First-principles data

hydroxylated (0001) slab of wurtzite ZnO (bridging OH: 5.6 nm⁻²), surface Zn atom (bonded to 3 O, and to I of the adsorbate; 1.4 Å below the adsorbate-free surface's top heavy atom) beside the adsorbed product of the step O-H* + SnI4 → O-SnI3* + HI, surface concentration Γ = 0.92 nm⁻²
functional: PBEsol ΔSCF on r²SCAN+rVV10 geometries
remark: its lab check passed, but had no case like this; the slab has an unscreened polarization field; the slab's own field lowers the top's lines by roughly 0.2 eV against the substrate's; the product may have lower forms
Zn 2p3/2 CLS relative to the substrate component: 0.23 eV